First-principles data

regular Si-Si bond with added F near the interface of SiO2 on Si0.5Ge0.5(001) strained to Si, 1.6 Å into the Si0.5Ge0.5 from interface 1 by DFT-HSE06 (remark: one site in one model; its depth differs with its charge; this method missed its lab check) => transition level above valence band of Si0.5Ge0.5 (+1/-1) 0.37 eV